Calculated properties

PBE run on orthorhombic CaZn3O4 in Amm2 finished: volume per atom = 14 Å^3/atom
GFN1-xTB (tight binding) run on orthorhombic B4N3P in Pmm2 finished: isotropic shear modulus μ (Hill approximation) = 250.3 GPa, E_VRH = 584.7 GPa, Poisson's ratio ν_H in the Hill approximation = 0.168, empirical Vickers hardness estimate = 37.80 GPa, polycrystalline longitudinal sound velocity = 13.79 km/s